Simulation summary

monoclinic ZrO2 (P21/c), Ga on Zr's site next to Sc on Zr's site
functional: HSE06 hybrid DFT
remark: the host may rearrange around Ga_Zr–Sc_Zr(0); shallow levels aren't counted
highest stable charge: 0 e

m-HfO$_2$, (W$_{\mathrm{Hf}}$ + S$_{\mathrm{O}}$) complex
functional: HSE06 hybrid DFT
remark: S_O–W_Hf(+8) may not be converged; the host may rearrange around S_O–W_Hf(+8); a level of S_O–W_Hf may be missing; shallow levels aren't counted
highest stable charge: 8 e